Simulation summary

monoclinic InGaZnO4 (P2/m), Re_Ga center, Ga and Zn ordered in rows, charge +3, spin 1/2, about Cs symmetry, nucleus: Zn with 4 O at 1.91 to 2.10 Å, 3.34 Å from the atom with the most spin, mean of 2 alike by r2SCAN on HSE06 geometries => quadrupole coupling eQVzz/h of ⁶⁷Zn 19.5 MHz, net spin on the atom (in its Voronoi cell) 0.001 electrons
α-cristobalite SiO2(101) surface with 4.9 single silanol groups per nm², band of the torsion of OH bonded to Mo (one mode per cell) at the reacting site after the step O-MoCl4* + H2O + H2O → O-MoCl3(OH)* + HCl + H2O (earlier: MoCl5 binds at O-H and loses Cl as HCl), cell covering 1.6 square nanometres by DFT (PBEsol) (remark: not checked against measurements; the product may have lower forms) => infrared intensity (per cell, field normal to the surface) 63 km/mol
HCOOH adsorbed on Ru(0001) precovered with 1.9 (Cp) per nm², 1.59 nm² cell by RPBE//rev-vdW-DF2 (remark: the same calculation in rev-vdW-DF2 missed its lab check on clean surfaces; the clean surface's cell may differ in width) => change in adsorption energy from the clean surface (positive if weaker) 0.26 eV
zinc-blende GaAs, (V_As–V_Ga) defect complex, charge -1, spin 1/2, about Cs symmetry, nucleus: Ga with 3 As at 2.47 Å, with the most spin by r2SCAN on HSE06 geometries (remark: this charge is never the stable one; the isotropic part lacks core polarization; in a test radical the isotropic part was over 25% off the all-electron value) => isotropic ⁶⁹Ga hyperfine coupling a 1047 MHz, axial ⁶⁹Ga hyperfine coupling b (A∥ = a + 2b) 75.9 MHz